First-principles data

O monovacancy next to 2 Al substituted for 2 Hf near the interface of amorphous In<sub>2</sub>O<sub>3</sub> capped with amorphous HfO<sub>2</sub>, d<sub>int</sub> = 5.4 Å (in a-HfO<sub>2</sub>, from interface #1) by HISS (remark: one site in one model; shallow levels aren't counted; includes a wider rearrangement of the stack) -> Fermi-level-independent charge state in the band gap of amorphous In<sub>2</sub>O<sub>3</sub> 0.00 e